Calculations on NaAlO2 [I-42d] with DFT (r2SCAN) yield a high-frequency dielectric constant of 2.52, a min. optical phonon freq. of 145 cm^-1, a maximum phonon frequency ω_max at Γ (with NAC) of 918 cm^-1 and an inverse effective dielectric constant (1/ε∞ − 1/ε_0) of 0.242.

With DFT (r2SCAN), we obtain for GeO(SeO3) [Pnma] a high-frequency dielectric constant of 3.65.

With HSEsol, we obtain for CsHgBSe3 [Cmcm] a high-frequency dielectric constant of 4.15, a frequency of the lowest-lying optic mode at the zone centre of -29 cm^-1 and a maximum phonon frequency ω_max at Γ (with NAC) of 822 cm^-1.

With r2SCANh, we obtain for Bi2Ti2O7 [Cc] a high-frequency dielectric constant of 6.05, a frequency of the lowest-lying optic mode at the zone centre of 36 cm^-1 and a maximum phonon frequency ω_max at Γ (with NAC) of 803 cm^-1.

Calculations on Rb4Re2O9 [C2/c] with r2SCAN0 yield a high-frequency dielectric constant of 2.66, a frequency of the lowest-lying optic mode at the zone centre of 28 cm^-1 and a maximum phonon frequency ω_max at Γ (with NAC) of 982 cm^-1.

With HSE06, on the structure from r2SCAN+U+rVV10, we obtain for Cu2MgO3 [Pmmn] a high-frequency dielectric constant of 4.78.

Calculations on GeS2 [P42/nmc] with DFT (r2SCAN) yield a high-frequency dielectric constant of 5.44.

Calculations on Ba3Ti2O7 [Fmm2] with DFT (r2SCAN) yield a high-frequency dielectric constant of 4.88, a frequency of the lowest-lying optic mode at the zone centre of 79 cm^-1, a maximum phonon frequency ω_max at Γ (with NAC) of 657 cm^-1 and an average frequency ω_avg of the polar lattice vibrations of 198 cm^-1.

With r2SCANh, we obtain for PbTa2O6 [R-3m] a high-frequency dielectric constant of 5.08, a frequency of the lowest-lying optic mode at the zone centre of -46 cm^-1 and a maximum phonon frequency ω_max at Γ (with NAC) of 946 cm^-1.

With hybrid DFT (HSE06), we obtain for rutile-type SiO2 a high-frequency dielectric constant of 3.23, a frequency of the lowest-lying optic mode at the zone centre of 233 cm^-1 and a maximum phonon frequency ω_max at Γ (with NAC) of 1074 cm^-1. Experimentally, SiO2 (α-quartz, P3121) has an electronic permittivity of 2.4.

Calculations on Al2Ti3Si2O13 [P31m] with DFT (r2SCAN) yield a high-frequency dielectric constant of 3.85, a frequency of the lowest-lying optic mode at the zone centre of 97 cm^-1 and a maximum phonon frequency ω_max at Γ (with NAC) of 1291 cm^-1.

Calculations on AlBN2 [I-42d] with DFT (r2SCAN) yield a high-frequency dielectric constant of 4.51, a frequency of the lowest-lying optic mode at the zone centre of 420 cm^-1, a maximum phonon frequency ω_max at Γ (with NAC) of 1094 cm^-1 and an average frequency ω_avg of the polar lattice vibrations of 662 cm^-1.

With r2SCANh, we obtain for Ti4Ta2O13 [C2/c] a high-frequency dielectric constant of 5.70, a frequency of the lowest-lying optic mode at the zone centre of 52 cm^-1 and a maximum phonon frequency ω_max at Γ (with NAC) of 987 cm^-1.

Calculations on Ba2Si5O12 [P213] with r2SCAN0 yield a high-frequency dielectric constant of 2.96, a frequency of the lowest-lying optic mode at the zone centre of 58 cm^-1 and a maximum phonon frequency ω_max at Γ (with NAC) of 1169 cm^-1.

With HSE06, on the structure from r2SCAN+U, we obtain for MoPO4 [Cmcm] a high-frequency dielectric constant of 3.51.

Calculations on LaRhWO6 [C2/m] with r2SCAN+U yield a high-frequency dielectric constant of 6.60, a frequency of the lowest-lying optic mode at the zone centre of 48 cm^-1 and a maximum phonon frequency ω_max at Γ (with NAC) of 991 cm^-1.

Calculations on BiRuO4 [P21/c] with PBEsol+U, on the structure from r2SCAN+U yield a high-frequency dielectric constant of 18.05.

Calculations on AgBiS2 [R-3m] with DFT (r2SCAN) yield a high-frequency dielectric constant of 14.64, a frequency of the lowest-lying optic mode at the zone centre of 61 cm^-1, a maximum phonon frequency ω_max at Γ (with NAC) of 253 cm^-1 and an average frequency ω_avg of the polar lattice vibrations of 83 cm^-1.

Calculations on rutile HfO2 [P42/mnm] with PBE0 yield a high-frequency dielectric constant of 4.07, a frequency of the lowest-lying optic mode at the zone centre of 100 cm^-1 and a maximum phonon frequency ω_max at Γ (with NAC) of 805 cm^-1. In experiments on HfO2 (phase not stated), the electronic permittivity is 4 (refractive index squared).

With r2SCANh, we obtain for Cs2RbHf3Ge3SbO16 [Cc] a high-frequency dielectric constant of 2.48, a frequency of the lowest-lying optic mode at the zone centre of 27 cm^-1 and a maximum phonon frequency ω_max at Γ (with NAC) of 884 cm^-1.

Calculations on LiAg2SbSeS3 [Pmn21] with DFT (r2SCAN) yield a high-frequency dielectric constant of 6.56, a frequency of the lowest-lying optic mode at the zone centre of 27 cm^-1 and a maximum phonon frequency ω_max at Γ (with NAC) of 379 cm^-1.

Calculations on CdZn2TeIBr3 [Imm2] with DFT (r2SCAN) yield a high-frequency dielectric constant of 4.13, a frequency of the lowest-lying optic mode at the zone centre of 16 cm^-1 and a maximum phonon frequency ω_max at Γ (with NAC) of 215 cm^-1.

Calculations on Ca5Hg6O11 [Cmcm] with r2SCAN0 yield a high-frequency dielectric constant of 3.01, a frequency of the lowest-lying optic mode at the zone centre of -26 cm^-1 and a maximum phonon frequency ω_max at Γ (with NAC) of 777 cm^-1.

Calculations on NaNbO3 [Cmc21] with r2SCANh yield a high-frequency dielectric constant of 4.22, a frequency of the lowest-lying optic mode at the zone centre of -94 cm^-1 and a maximum phonon frequency ω_max at Γ (with NAC) of 872 cm^-1.